Compound  Space group  Theory  Remark  Energy of formation [eV/atom]  observed
tetragonal Nb4Ni3P8  P-4m2  BLYP  doubtful: it includes the strain energy of another functional's geometry  -0.4  -
tetragonal NbS2  P42/mnm  DFT-PBEsol  -  -1.0  NbS2 (phase not stated): formation enthalpy = -356 kJ/mol (298.15 K)